First-principles data

Formula & Symmetry & Case & Theory & Remark & Highest Γ-point phonon frequency [1/cm] \\
\hline
GeSi2N4 & Imma & +1.6% biaxial strain in the (001) plane & PBE & without LO-TO splitting & 857 \\